r2SCAN gives GaFe4Ti2As (P4/mmm) a computed VBM–CBM gap of 0.48 eV.
HSE06 gives SnNaF3 (Pnma) a computed VBM–CBM gap of 4.73 eV.
r²SCAN+rVV10 gives antifluorite Li2Te a computed VBM–CBM gap of 2.86 eV.
HSE06 gives Au2S (Pn-3m) a computed VBM–CBM gap of 2.81 eV.
HSE06 predicts that Tl4Te3O9 (R3) has a computed VBM–CBM gap of 3.36 eV.
HSEsol gives ScCu2KB2S6 (P-3) a computed VBM–CBM gap of 2.63 eV.
r2SCAN gives CaIrSi (Pnma) a computed VBM–CBM gap of 0.00 eV.
GW (G₀W₀@r²SCAN) predicts that Si2ON2 (Cmc21) has a computed VBM–CBM gap of 7.63 eV.